r²SCAN predicts that a (010) slab of orthorhombic NaCdAs (Pnma) (8.9 Å slab) has a surface energy of 0.54 J/m².
r2SCAN+rVV10 gives the (110) surface of ScPdAg (I4mm) (9.7 Å film) (remark: doubtful: it includes the strain energy of another functional's geometry) a surface energy of 1.41 J/m².
PBEsol gives a (10-10) slab of hexagonal Sr6AlSb2 (P-62m) (14.9 Å slab) a surface energy of 0.44 J/m².
WC predicts that a (110) slab of tetragonal Hf2Pt2GaBi (I-42d) (4.5 Å slab) (remark: doubtful: it includes the strain energy of another functional's geometry) has a surface energy of 1.68 J/m².
MS-PBEl predicts that a (100) slab of tetragonal YScSb (P4/nmm) (8.6 Å slab) (remark: doubtful: it includes the strain energy of another functional's geometry) has a surface energy of 1.16 J/m².
r2SCAN+SOC predicts that a (110) slab of cubic MgPtAgGa (F-43m) (4.5 Å slab) (remark: doubtful: it includes the strain energy of another functional's geometry) has a surface energy of 0.88 J/m².
HSE06 predicts that a (10-10) slab of hexagonal BaTiBi3 (P63/mmc) (13.0 Å slab) (remark: doubtful: it includes the strain energy of another functional's geometry) has a surface energy of 0.26 J/m².
HSE06 predicts that a (10-10) slab of hexagonal AuIn (P63/mmc) (3.7 Å slab) (remark: doubtful: it includes the strain energy of another functional's geometry) has a surface energy of 0.61 J/m².
PBEsol predicts that a (110) slab of tetragonal FeBiO4 (I41md) (7.3 Å slab) has a surface energy of 0.50 J/m².
PBEsol predicts that the (10-10) surface of EuCdSn (P63mc) (8.5 Å film) has a surface energy of 1.11 J/m².
PBEsol predicts that a (11-20) slab of trigonal HfTi3Bi2P2 (P3m1) (7.3 Å slab) has a surface energy of 1.60 J/m².
PBEsol gives a (0001) slab of trigonal Mg4Rh2Ag3 (P-3m1) (8.4 Å slab) a surface energy of 1.26 J/m².